Computed values

Within HSE, the (010) surface plane of ordered Hg0.2Zn0.8Te (space group Imm2) (slab thickness = 10.9 Å) is found to have an E_vac − E_CBM of 3.56 eV. Within GGA-PBEsol, the (11-20) surface plane of MgBeZn2Te4 (space group P3m1) (slab thickness = 6.4 Å) is found to have an E_vac − E_CBM of 3.62 eV. Within r²SCAN, the (11-20) surface plane of ordered In0.5Al0.5Se (space group R3m) (slab thickness = 5.6 Å) is found to have an E_vac − E_CBM of 3.90 eV. Within HSE, a (100) surface slab of AgBS2 (thickness t ≈ 13 Å (ordered-cell indices), Te substitution at the outermost S sites) is found to have an E_vac − E_CBM of 3.85 eV. Within HISS, a sheet of Ge2PtS2Te2 is found to have an E_vac − E_CBM of 4.84 eV. Within HSE, the (11-20) surface plane of InGaAl3Sb5 (space group R3m) (slab thickness = 8.8 Å) is found to have an E_vac − E_CBM of 3.85 eV. The (11-20) surface plane of Zr2N2Te (space group P63/mmc) (slab thickness = 3.7 Å) was studied in HISS, where its E_vac − E_CBM equals 4.32 eV. Within N12-SX, the (11-20) surface plane of HgIn4P4S (space group R3m) (slab thickness = 6.2 Å) is found to have an E_vac − E_CBM of 4.13 eV. The (110) surface plane of ordered Mg0.5Cd0.5Te (space group Pmc21) (slab thickness = 4.0 Å) was studied in HSE, where its E_vac − E_CBM equals 2.98 eV. The (010) surface plane of MgZn3SSe3 (space group Cm) (slab thickness = 6.0 Å) was studied in r2SCAN+D4, where its E_vac − E_CBM equals 3.21 eV. Within r²SCAN, a (101) surface slab of Ca3W2N6 (thickness t ≈ 8 Å (ordered-cell indices), As substitution at the outermost N sites) is found to have an E_vac − E_CBM of 4.21 eV. Within TM, the (110) surface plane of Fr2TlRhF6 (space group Fm-3m) (slab thickness = 13.1 Å) is found to have an E_vac − E_CBM of 2.72 eV. A (010) surface slab of Rb2AgNbS4 (thickness ~14 Å, O replacing the outermost S atoms) was studied in GGA-PBEsol, where its E_vac − E_CBM equals 2.31 eV. Within r²SCAN, a neutral Se vacancy (V_Se) (next to 2 Pd and 1 Sn) in a sheet of PdSnSe4 (36-atom simulation cell) is found to have an E_vac − E_CBM of 5.41 eV. Within SG4, the (010) surface plane of barium metatantalate (space group C2/m) (slab thickness = 7.8 Å) is found to have an E_vac − E_CBM of 2.23 eV. Within AM05, the (001) surface plane of Sr3SeTe2 (space group Immm) (slab thickness = 13.8 Å) is found to have an E_vac − E_CBM of 2.27 eV.